DFT results

PtPd₆Cu (Fm3̄m, cubic); r²SCAN; λe-ph: 0.311; electron mean free path at room temperature: 7.681 nm
TaVMoIr (F4̄3m, cubic); r²SCAN; λe-ph: 0.719; electron mean free path at room temperature: 2.363 nm
WAl₂ (Cmcm, orthorhombic); r²SCAN; λe-ph: 0.151; electron mean free path at room temperature: 12.40 nm
Ag₂In (Cmcm, orthorhombic); r²SCAN; λe-ph: 0.332; electron mean free path at room temperature: 16.76 nm